Computed values

tetragonal HfO₂ in P42/nmc with Al at 3.12% and Y at 3.12% of the cation sites and O vacancies at 1.56% of the O sites for charge neutrality, fully relaxed Hf₃₀AlYO₆₃ supercell, one special quasi-random structure by HSE06 on r²SCAN+rVV10 geometries (remark: not checked against measurements; the tetragonal cell is distorted, and is tetragonal only on average) -> highest occupied electronic level measured from that of the polar Pca2_1 structure, with energies lined up at the anions -0.06 eV, conduction-band offset relative to the polar Pca21 phase (anion-aligned) 0.64 eV
Pr-doped m-Hf₀.₅Zr₀.₅O₂ (P21/c), 18.8 cat% Pr, with 4.69% compensating O vacancies, fully relaxed Hf₁₃Zr₁₃Pr₆O₆₁ supercell, one special quasi-random structure by HSE06 on r²SCAN+rVV10 geometries (remark: not checked against measurements; the polar phase is strongly distorted; the monoclinic phase is strongly distorted; 4f levels left out) -> highest occupied electronic level measured from that of the polar Pca2_1 structure, with energies lined up at the anions 0.02 eV, conduction-band offset relative to the polar Pca21 phase (anion-aligned) 0.04 eV
Hf₀.₂₅Zr₀.₇₅O₂ in the tetragonal P42/nmc phase with 6.25% titanium substitution on the cation sublattice, fully relaxed Zr₂₃Hf₇Ti₂O₆₄ supercell, one special quasi-random structure by HSE06 on r²SCAN+rVV10 geometries (remark: not checked against measurements) -> highest occupied electronic level measured from that of the polar Pca2_1 structure, with energies lined up at the anions -0.13 eV, conduction-band offset relative to the polar Pca21 phase (anion-aligned) 0.31 eV
6.25 cat.% Y-doped monoclinic (P21/c) HfO₂ with charge-compensating vacancies on 1.56% of the oxygen sites and the dopants filling consecutive cation planes perpendicular to the c axis of the polar phase, Hf₃₀Y₂O₆₃ supercell, zero stress by HSE06 on r²SCAN+rVV10 geometries (remark: not checked against measurements) -> highest occupied electronic level measured from that of the polar Pca2_1 structure, with energies lined up at the anions 0.02 eV, conduction-band offset relative to the polar Pca21 phase (anion-aligned) 0.38 eV
Sr,Mo:HfO₂, orthorhombic Pbcn, 6.25% Sr + 6.25% Mo on cation sites, fully relaxed Hf₂₈Sr₂Mo₂O₆₄ supercell, one special quasi-random structure by HSE06 on r²SCAN+rVV10 geometries (remark: not checked against measurements) -> highest occupied electronic level measured from that of the polar Pca2_1 structure, with energies lined up at the anions -0.22 eV, conduction-band offset relative to the polar Pca21 phase (anion-aligned) 0.23 eV